Calculated properties

| Compound | Case | Theory | Remark | Result |
|---|---|---|---|---|
| beta-silicon carbide | Ru atom occupying a Si lattice site (Ru(Si)), with 1 × 10²⁰ cm⁻³ of charge-neutral defects | HSE06 (partly with r2SCAN force constants) + T-matrix and Boltzmann transport | the same calculation in r2SCAN missed its lab check; may not be converged in the phonon mesh; from a small supercell, whose images affect the defect strongly | κ_lat at 300 K with the defects modeled as pure mass disorder 231 W/(m·K); κ_L (300 K, defect IFC perturbation only) 372 W/(m·K) |
| w-aluminum nitride | Ti atom occupying an Al lattice site (Ti(Al)), 1 × 10²⁰ cm⁻³ neutral defects, each with 1 unpaired spin | HSE06 (partly with r2SCAN force constants) + T-matrix and Boltzmann transport | the same calculation in r2SCAN missed its lab check; leaves out scattering by the defect's spin or reorientation | in-plane (⊥ c) lattice thermal conductivity at 300 K 181 W/(m·K); lattice contribution to the thermal conductivity in the c direction at 300 K 177 W/(m·K) |